Computed values

We ran DFT-HSE06 on the (100) facet of BaAuIn2Ge (I4mm) (film thickness 7.0 Å) and found that its DOS within ~0.2 eV of EF is 0.350 states/eV per atom.